crystal & case & functional & remark & result \\
\hline
amorphous Ga-Zn oxide (Ga:Zn = 1:2) & O atom (bonded to 2 Ga and 1 Zn; 3.76 Å from the defect) at interstitial H (charge -1; as a hydroxyl; nearest metals Ga at 2.3 Å, Ga at 2.5 Å, Ga at 2.5 Å, Zn at 3.0 Å and Zn at 3.5 Å) & LAK on r2SCAN geometries & such values missed their lab check; a learned potential made the glass; metals trap two of the electrons, and in HSE06 such forms are almost never as stable as charge +1 & NQCC C_Q for ¹⁷O 4.74 MHz \\
a-GaZnO (Ga:Zn = 1:1) & O atom (bonded to 3 Ga at 1.88 to 1.90 Å), quenched sample no. 3, free of defects & HSE06 on r2SCAN geometries & such values missed their lab check; a learned potential made the glass & NQCC C_Q for ¹⁷O 5.50 MHz \\
amorphous In-Ga-Zn oxide (In:Ga:Zn = 2:3:1) & O atom (bonded to 1 In, 1 Ga and 2 Zn; 2.80 Å from the defect) at an O vacancy (charge +2; the missing O was bonded to 2 In, 1 Ga and 1 Zn; nearest metals In at 2.1 Å, Ga at 2.2 Å, In at 2.3 Å, Zn at 2.6 Å and In at 3.2 Å) & r2SCAN & such values missed their lab check; a learned potential made the glass; the sign means little, as η is near 1 & NQCC C_Q for ¹⁷O -3.11 MHz; electric field gradient asymmetry parameter 0.94 \\
amorphous In-Ga-Zn oxide (In:Ga:Zn = 3:2:1) & O atom (bonded to 2 In and 1 Ga; 3.22 Å from the defect) at an O vacancy (charge 0; the missing O was bonded to 3 In; nearest metals In at 1.9 Å, In at 1.9 Å, In at 2.5 Å, In at 3.0 Å and Ga at 3.4 Å) & LAK on r2SCAN geometries & such values missed their lab check; a learned potential made the glass & NQCC C_Q for ¹⁷O -3.98 MHz \\
a-InZnO (In:Zn = 1:1) & O atom (bonded to 2 In and 2 Zn; 3.18 Å from the defect) at interstitial H (charge -1; as H on metal; nearest metals In at 1.9 Å, In at 2.0 Å, In at 2.6 Å, In at 3.2 Å and In at 3.5 Å) & LAK on r2SCAN geometries & such values missed their lab check; a learned potential made the glass; usually not the lowest form at this charge; the sign means little, as η is near 1 & NQCC C_Q for ¹⁷O 3.14 MHz \\
a-InGaO (In:Ga = 1:5) & O atom (bonded to 2 In and 1 Ga; to 2 In and 2 Ga without the defect; 2.42 Å from the defect) at an O vacancy holding two H (charge +2; as one H on metal and a hydroxyl; the missing O was bonded to 3 Ga; nearest metals Ga at 1.9 Å, Ga at 2.2 Å, Ga at 2.3 Å, In at 3.5 Å and Ga at 3.7 Å) & LAK on r2SCAN geometries & such values missed their lab check; a learned potential made the glass & NQCC C_Q for ¹⁷O -5.21 MHz \\
amorphous In-Ga-Zn oxide (In:Ga:Zn = 5:1:6) & O atom (of a hydroxyl; neighbours Zn at 1.98 Å (which has 4 O), Zn at 2.15 Å (4 O), In at 2.16 Å (5 O); H at 0.979 Å; 0.98 Å from the defect) at interstitial H (charge -1; as a hydroxyl; nearest metals Zn at 2.3 Å, Zn at 2.4 Å, Zn at 2.5 Å, In at 2.9 Å and Zn at 2.9 Å) & LAK on r2SCAN geometries & such values missed their lab check; a learned potential made the glass; it may ionize in a larger cell; metals trap two of the electrons, and in HSE06 such forms are almost never as stable as charge +1; includes a lasting rearrangement of the glass & NQCC C_Q for ¹⁷O -5.96 MHz; electric field gradient asymmetry parameter 0.56 \\
a-InZnO (In:Zn = 1:5) & O atom (bonded to 4 Zn at 1.91 to 2.03 Å), quenched sample no. 6, free of defects & r2SCAN & such values missed their lab check; a learned potential made the glass & NQCC C_Q for ¹⁷O 2.19 MHz; electric field gradient asymmetry parameter 0.65 \\
a-InZnO (In:Zn = 1:2) & O atom (neighbours Zn at 1.96 Å (which has 4 O), In at 2.06 Å (5 O), In at 2.09 Å (6 O); 2.58 Å from the defect) at an O vacancy with two H 4.3 Å away (charge 0; as two H on metals; the missing O was bonded to 4 In; the metals nearest to the vacant site are In at 2.2 Å, In at 2.7 Å, In at 2.7 Å, In at 2.9 Å and Zn at 3.0 Å) & LAK on r2SCAN geometries & such values missed their lab check; a learned potential made the glass; includes a lasting rearrangement of the glass; the sign means little, as η is near 1 & NQCC C_Q for ¹⁷O 3.43 MHz; electric field gradient asymmetry parameter 0.84 \\
a-InGaO (In:Ga = 1:2) & O atom (bonded to 2 In and 2 Ga; 3.45 Å from the defect) at an O vacancy holding two H (charge 0; as two H on metals; the missing O was bonded to 3 Ga; nearest metals Ga at 1.9 Å, Ga at 2.3 Å, Ga at 2.7 Å, Ga at 3.0 Å and Ga at 3.3 Å) & LAK on r2SCAN geometries & such values missed their lab check; a learned potential made the glass; includes a lasting rearrangement of the glass & NQCC C_Q for ¹⁷O 2.48 MHz \\
amorphous In2O3 & O atom (bonded to 4 In; 2.93 Å from the defect) at two interstitial H from a split H2 (charge 0; as one H on metal and a hydroxyl; the metals nearest to either H are In at 1.9 Å, In at 2.1 Å, In at 2.6 Å, In at 2.6 Å and In at 3.1 Å) & HSE06 on r2SCAN geometries & such values missed their lab check; a learned potential made the glass; includes a lasting rearrangement of the glass & NQCC C_Q for ¹⁷O 3.07 MHz \\
amorphous In-Ga-Zn-O (In:Ga:Zn = 2:1:1) & O atom (bonded to 3 In and 1 Ga; 3.52 Å from the defect) at interstitial H (charge +1; as a hydroxyl; nearest metals Ga at 2.4 Å, Ga at 2.6 Å, Ga at 2.8 Å, In at 3.1 Å and Zn at 3.1 Å) & LAK on r2SCAN geometries & such values missed their lab check; a learned potential made the glass & NQCC C_Q for ¹⁷O -2.59 MHz \\